Ga4 Ir2 Mn1 (R-3m) by r2SCAN => average net Bader charge per Mn atom 0.78 e, average net Bader charge per Ir atom -1.50 e, average net Bader charge per Ga atom 0.56 e